crystal, space group, theory, result
6H-SrIrO3, C2/c, r2SCAN, DOS at the Fermi level (SOC included) 0.42 per eV per atom
Ta6MnGa2, P-62m, r2SCAN, DOS at the Fermi level (SOC included) 0.54 per eV per atom
Rh2PdSn4, R-3m, r2SCAN, DOS at the Fermi level (SOC included) 0.38 per eV per atom
As2Te, P-3m1, r2SCAN+rVV10, DOS at the Fermi level (SOC included) 0.04 per eV per atom
VAuGa, P21/m, r2SCAN, DOS at the Fermi level (SOC included) 0.39 per eV per atom
GeMoTe6, C2/m, r2SCAN+rVV10, DOS at the Fermi level (SOC included) 0.37 per eV per atom
NbV2W3, C2/m, r2SCAN, DOS at the Fermi level (SOC included) 0.80 per eV per atom; atomisation energy per atom including spin-orbit effects 6.42 eV atom⁻¹
ScFe6Sn6, P6/mmm, r2SCAN, DOS at the Fermi level (SOC included) 0.45 per eV per atom
Sc4PtAg, F-43m, r2SCAN, DOS at the Fermi level (SOC included) 0.92 per eV per atom
Y2Rh2Ir3B4, Fmmm, r2SCAN, DOS at the Fermi level (SOC included) 0.31 per eV per atom; atomisation energy per atom including spin-orbit effects 6.53 eV atom⁻¹
ZrTiPt6, P4/mmm, r2SCAN, DOS at the Fermi level (SOC included) 0.17 per eV per atom; atomisation energy per atom including spin-orbit effects 6.12 eV atom⁻¹
BaAg2Sn3, P6/mmm, r2SCAN, DOS at the Fermi level (SOC included) 0.39 per eV per atom